Computed values

| formula | system | functional | remark | adsorption energy of the reactant before it reacts (negative values mean binding) [eV] | reaction energy from separated reactants to separated products [eV] | reaction energy to the adsorbed product state, referenced to the separated reactants, before desorption [eV] | desorption energy of the gas-phase product [eV] |
|---|---|---|---|---|---|---|---|
| α-cristobalite SiO2(101) with 4.9 single silanols per nm² | reaction O-Sb(NMe2)2* + H → O-Sb(NMe2)(NMeCH2)* + H2 (hydrogen abstraction by a radical; following O-H* + Sb(NMe2)3 → O-Sb(NMe2)2* + HNMe2; the grafted Sb is bonded to one O of the surface), 1.63 nm² cell | r²SCAN+rVV10 | not checked against measurements | -0.09 | -0.67 | -0.72 | 0.05 |